Calculations on a surface Si atom (bonded to H and 3 N; 0.2 Å below the adsorbate-free surface's top heavy atom) beside reacted AsH3 (split into AsH (on N and Si), H (on Si) and H (on N)) on pristine β-Si3N4(0001) (θ = 0.67 nm⁻²) with r2SCAN on r2SCAN+rVV10 geometries (remark: the surface is metastable, as it has a lower form; other products may be lower) yield a Bader charge of Si (ground state) of 2.97 e and a Bader charge of Si (with the core hole, counting its charge) of 2.73 e.
Calculations on a Ti_Al-Y_Al pair in aluminium nitride (charge -1, spin 1, about Cs symmetry, nucleus: Al with 4 N at 1.84 to 1.90 Å, 3.15 Å from the atom with the most spin, mean of 2 alike) with DD-PBE0 on HSE06 geometries yield a quadrupole coupling eQVzz/h of ²⁷Al of -3.81 MHz and a net spin on the atom (in its Voronoi cell) of 0.008 electrons.
Calculations on the gas-phase ligand exchange RuH3F2 + SiH4 → RuH4F + SiH3F with CCSD(T)//ωB97X-D3(BJ) (remark: not checked against measurements) yield a reaction enthalpy at 298 K of -146.7 kJ/mol.
Calculations on interstitial W in galena (PbS) [Fm-3m] with r2SCAN+rVV10 (remark: this charge state isn't settled) yield a Bader charge of the W atom (defect charge +6) of 1.73 e, a Bader charge of the W atom (defect charge +5) of 1.59 e, a Bader charge of the W atom (defect charge +4) of 1.43 e, a Bader charge of the W atom (defect charge +3) of 1.29 e and a Bader charge of the W atom (defect charge +1) of 1.01 e.
With r²SCAN, we obtain for the 48 Ga atoms in amorphous 1:4:1 indium-gallium-zinc oxide (quenched, defect-free, sample ID 8) (remark: not checked against measurements; a learned potential made the glass) a mean initial-state Ga 1s binding-energy shift (of the 30 bonded to 4 O, relative to the mean of all) of 0.02 eV, a mean initial-state Ga 1s binding-energy shift (of the 14 bonded to 5 O, relative to the mean of all) of -0.06 eV and a mean initial-state Ga 1s binding-energy shift (of the 4 bonded to 6 O, relative to the mean of all) of 0.05 eV.
Calculations on a slab of hexagonal wurtzite Al0.67Sc0.33N(0001) in contact on both sides with the (0001) surface of short-circuited ruthenium electrodes (8 cation planes thick, ordered alloy with zigzag chains of the rarer cation, hcp Ru strained to fit the film, abrupt single-domain model, with 1 N added for each outermost cation at its top interface, polarized toward the top interface) with PBEsol on r2SCAN+rVV10 geometries (remark: not checked against measurements) yield a shift of the top interface's electron barrier from the stoichiometric interface's of 0.19 eV.
With r2SCAN on HSE06 geometries, we obtain for a Cl_C-N_i pair in 4H-carborundum (4H polytype, charge -1, spin 1/2, on the hexagonal site of C, about Cs symmetry, nucleus: Si with 4 C at 1.84 to 1.90 Å and 1 Si at 2.51 Å, 2.51 Å from the atom with the most spin, mean of 2 alike) (remark: rough, as it's sensitive to the k-mesh; the isotropic part lacks core polarization) an isotropic ²⁹Si hyperfine coupling a of -25.7 MHz and an axial ²⁹Si hyperfine coupling b (A∥ = a + 2b) of -1.07 MHz.
Calculations on an O vacancy in amorphous Ga-Zn oxide (Ga:Zn = 1:5) (150-atom sample no. 6) with HSE06 + transition-state theory with r2SCAN prefactors (remark: a learned potential made the glass; not checked against measurements; corrected for the glass's own relaxation) yield an activation energy of the defect's diffusivity (charge +2, 100 to 400 °C) of 1.68 eV and a log10 of the diffusivity's Arrhenius prefactor in cm²/s (charge +2, 100 to 400 °C) of 0.9.
Calculations on the reaction Sc(Me-amd)Cp2* → Sc(cyclo[CCHCHCHCH])(Me-amd)(Cp)* + H* on Al/Sc-terminated Al3Sc(111) precovered with 2.5 CH3CH(CH2)CH3 per nm² (2.03 nm² cell, Me-amd: N,N'-dimethylacetamidinate) with harmonic transition-state theory on optB88-vdW//rev-vdW-DF2 (remark: the same calculation in rev-vdW-DF2 missed its lab check on clean surfaces' barriers; may be too fast, as any rise to the separated fragments isn't counted) yield a log10 of the forward rate constant in s⁻¹ (200 °C) of 0.6, a log10 of the forward rate constant in s⁻¹ (300 °C) of 2.8 and a log10 of the forward rate constant in s⁻¹ (400 °C) of 4.4.
With r2SCAN+rVV10, we obtain for a w-Al0.67Sc0.33N(0001) capacitor (Nb(111) electrodes, shorted, V = 0) (8 cation layers, cation-ordered alloy with the minority species in zigzag chains, body-centered cubic Nb strained into lattice match with the film, sharp-interface monodomain model) (remark: not checked against measurements; the electrode is strained by up to 5.3%) an out-of-plane zero-field polarization of the structure in the film's middle (counted from the layered hexagonal structure) of 106.0 μC/cm², an electric displacement field in the film's middle of 105.3 μC/cm² and an out-of-plane strain in the film's middle (relative to the bulk at the same in-plane lattice) of 0.0 %.
With RPBE, we obtain for a single Nb adatom on bare β-Mo2N(001) (remark: the same calculation in r2SCAN+rVV10 missed its lab check on barriers; the adatom is metastable, as it's lower once it enters or rearranges the surface) a hopping diffusion barrier in the easiest direction of 0.590 eV.
Calculations on a Zr atom (bonded to 1 H at 1.90 Å and 6 O at 2.16 to 2.30 Å; bonded to the added H; 1.3 Å into the orthorhombic Hf0.5Zr0.5O2 from the interface) at an O vacancy with added 2 H (charge -2; 0.1 Å into the amorphous SiO2 from the interface) in a stack of orthorhombic Hf0.5Zr0.5O2(100) on amorphous SiO2 with PBEsol ΔSCF on HSE06 geometries (remark: atoms' shifts narrowly missed their lab check; one small model of the interface; the alloy is an ordered stand-in) yield a core-level Zr 3d binding-energy shift (relative to the same atom without the defect) of -1.98 eV, an initial-state part of the Zr 3d shift (relative to the same atom without the defect) of -1.57 eV and a final-state (screening) part of the Zr 3d shift (relative to the same atom without the defect) of -0.41 eV.
Calculations on Ga/Pt(111) (single adatom) with RPBE (remark: the same calculation in r2SCAN+rVV10 missed its lab check on metal adatoms) yield an adsorption energy from the free atom (negative if bound) of -3.585 eV.
With transition-state theory on r2SCAN+rVV10, we obtain for isolated Au_ad on Ir(111) (biaxial tension, ε = 1.5%) (remark: not checked against measurements; the program warned about an electronic state) a rate per path of hopping in the easiest direction (25 °C) of 9.8e+08 s⁻¹, a rate per path of hopping in the easiest direction (100 °C) of 4.1e+09 s⁻¹, a rate per path of hopping in the easiest direction (250 °C) of 2.1e+10 s⁻¹ and a rate per path of hopping in the easiest direction (400 °C) of 5.3e+10 s⁻¹.
Calculations on the reaction MoCl5 → MoCl4* + Cl* (dissociative adsorption) on unpassivated Co(0001) surface (slab model with a 0.84 nm² lateral cell) with RPBE//r2SCAN+rVV10 (remark: r2SCAN+rVV10 missed its lab check on barriers; a higher saddle may lie on the way; a lower path may exist; its electronic state is in doubt; the saddle covers only a later part of the step; the saddle covers only part of the step; the saddle may be that of another motion) yield a reverse barrier of 0.22 eV.
With DD-PBE0 on HSE06 geometries, we obtain for a V_B-H_i pair in boron nitride [#216] (charge +1, spin 3/2, about C3v symmetry, nucleus: B with 4 N at 1.55 to 1.56 Å, 3.12 Å from the atom with the most spin, mean of 3 alike) (remark: a state with opposed spins is lower; not HSE06's ground state) an isotropic ¹¹B hyperfine coupling a of -1.04 MHz, an axial ¹¹B hyperfine coupling b (A∥ = a + 2b) of 0.47 MHz, a quadrupole coupling eQVzz/h of ¹¹B of 0.26 MHz and a net spin on the atom (in its Voronoi cell) of 0.000 electrons.
With LDA, we obtain for Ga/Y co-substituted AlN in the layered hexagonal phase, kept flat, with cation-site fractions of 8.33% and 8.33%, respectively (unstressed, disorder represented by a single Al40Ga4Y4N48 quasirandom cell) (remark: not checked against measurements) an energy relative to the wurtzite phase of 207.9 meV per formula unit.
Calculations on La in solid solution in iridium(IV) oxide [#136] (Δμi ≤ 0 and vacancy E_f ≥ 0 as the only bounds on the rich limits, no limits from other compounds) with optB86b-vdW on r2SCAN geometries (remark: the same calculation in r2SCAN missed its lab check; this route is in doubt) yield an equilibrium activation energy of diffusion by Ir vacancies, from its most stable site (Ir-rich) of 6.41 eV and an equilibrium activation energy of diffusion by Ir vacancies, from its most stable site (O-rich) of 3.57 eV.
With r2SCAN on HSE06 geometries, we obtain for La on Hf's site next to Sc on Hf's site in monoclinic HfO2 [P21/c] (charge -1, spin 1/2, about C1 symmetry, nucleus: Hf with 7 O at 2.05 to 2.22 Å, 3.05 Å from the atom with the most spin) (remark: this charge is never the stable one) a net spin on the atom (in its Voronoi cell) of -0.005 electrons.
Calculations on one yttrium atom on free-standing monolayer 1H-MoTe2 with one molybdenum vacancy with HSE06+rVV10 on r2SCAN+rVV10 geometries (remark: the same calculation in r2SCAN+rVV10 missed its lab check) yield a binding energy (at its deepest site, against the free atom, positive if bound) of 9.36 eV, an energy relative to the free atom (at the transition state for passing through) of -4.71 eV, an energy relative to an adatom on the pristine sheet (at its deepest site) of -7.35 eV and an energy relative to an adatom on the pristine sheet (at the transition state for passing through) of -2.70 eV.
Calculations on HF-mediated Si–N bond breaking with H3O⁺ participation in the Si(NHSiH3)2F-NHSiH3 cluster model of SiN_x in aqueous media (explicit solvation by 3 extra waters, 1 molar etchant in preassociated form, associative channel) with PBE0-D3(BJ)/SMD//B3LYP-D4 (remark: this method missed its lab check) yield a Gibbs energy of the second intermediate relative to the separated reactants (adduct, 25 °C) of -14.4 kJ/mol.
Calculations on W at the Cu(111)‖3C-SiC(111) coincidence interface, SiC being Si-terminated (substituting at the Cu site of greatest compression, areal density one solute per 0.72 nm², 13:9 cell matching, rotation angle 13.9°, SiC in-plane strains of -1.4% and -1.4%) with r²SCAN (remark: not checked against measurements; an idealized interface, with no sites tried inside the SiC) yield a segregation energy from a substitutional site in bulk Cu (negative if bound) of -0.29 eV.
With r²SCAN, we obtain for Si on La's site next to a vacancy of La in hexagonal La2O3 [P-3m1] (charge -2, C1 but nearly Cs symmetry, local vibrational mode: the 4th highest of 5) (remark: its lab check passed, but had no case like this) an isotope shift of the harmonic wavenumber (³⁰Si in place of ²⁸Si at the defect's Si) of -4.9 cm-1.
Calculations on the Ta_i defect in luzonite Ga3AlAs4 [#215] (alloy with ordered site occupancies) with HSE (remark: a lower state may be missing; this method missed its lab check) yield a highest stable charge of 2 e and a lowest stable charge of 0.00 e.